Calculated properties

Compound, Symmetry, Functional, Remark, Energy of mixing from Co and Fe in the P63/mmc structure [meV/atom]
CoFe5, "P-62m, No. 189", HISS, doubtful: the reference from which the result counts may be unsound, 214.9